DFT (PBEsol) run on zinc blende Al0.67Sc0.33N with Ga on 16.7% of the cation sites, stress-free, one quasi-random Al24Sc16Ga8N48 cell (remark: not checked against measurements) finished: relative energy with respect to the wurtzite phase = 87.2 meV per formula unit
HSE06 on r2SCAN+rVV10 geometries run on B-doped layered hexagonal GaN (6.25% of cation sites, layers held flat), stress-free, Ga45B3N48 SQS supercell, one configuration (remark: not checked against measurements) finished: relative energy with respect to the wurtzite phase = 449.5 meV per formula unit
HSE06 on r2SCAN+rVV10 geometries run on layered hexagonal (held flat) Al0.75Sc0.25N with P on 8.33% of the anion sites, stress-free, Al36Sc12P4N44 SQS supercell, one configuration (remark: not checked against measurements) finished: relative energy with respect to the wurtzite phase = 215.5 meV per formula unit
DFT (PBEsol) run on cubic zinc-blende AlN with 25% of the cations substituted by Zn and 25% by Hf, stress-free, Al24Zn12Hf12N48 SQS supercell, one configuration (remark: not checked against measurements) finished: relative energy with respect to the wurtzite phase = 46.5 meV per formula unit
r2SCAN+rVV10 run on rock salt GaN with Mg on 25% of the cation sites and Ti on 25% of the cation sites, stress-free, one quasi-random Ga24Mg12Ti12N48 cell (remark: this method missed its lab check) finished: relative energy with respect to the wurtzite phase = 249.8 meV per formula unit
DFT (PBEsol) run on layered hexagonal (held flat) GaN with Sc on 41.7% of the cation sites, with the dopants filling whole columns along c, stress-free, Ga28Sc20N48 cell (remark: not checked against measurements) finished: relative energy with respect to the wurtzite phase = 127.7 meV per formula unit
DFT-LDA run on rs-AlN with 16.7 cation% In, stress-free, Al40In8N48 SQS supercell, one configuration (remark: the same calculation in r2SCAN+rVV10 missed its lab check) finished: relative energy with respect to the wurtzite phase = 342.2 meV per formula unit
r2SCAN+rVV10 run on Sr-doped layered hexagonal ZnO (25% of cation sites, layers held flat), stress-free, Zn36Sr12O48 SQS supercell, one configuration (remark: not checked against measurements) finished: relative energy with respect to the wurtzite phase = 140.0 meV per formula unit
r2SCAN+rVV10 run on Si-substituted Al0.67Sc0.33N in the rocksalt structure (cation-site occupancy: 18.8% Si, 6.25% compensating vacancies), stress-free, Al20Sc16Si9N48 SQS supercell, one configuration (remark: this method missed its lab check) finished: relative energy with respect to the wurtzite phase = 163.4 meV per formula unit
DFT (PBEsol) run on layered hexagonal (held flat) Al0.75Sc0.25N with Zn on 6.25% of the cation sites and compensating vacancies on 2.08% of the N sites, stress-free, one quasi-random Al33Sc12Zn3N47 cell (remark: not checked against measurements) finished: relative energy with respect to the wurtzite phase = 73.0 meV per formula unit
r2SCAN+rVV10 run on rs-Al0.67Sc0.33N with 2.08 cation% Mg and 2.08 cation% Ti, stress-free, Al30Sc16TiMgN48 SQS supercell, one configuration (remark: this method missed its lab check) finished: relative energy with respect to the wurtzite phase = 84.3 meV per formula unit
r2SCAN+rVV10 run on rock salt GaN with Y on 33.3% of the cation sites, stress-free, one quasi-random Ga32Y16N48 cell (remark: this method missed its lab check) finished: relative energy with respect to the wurtzite phase = 403.4 meV per formula unit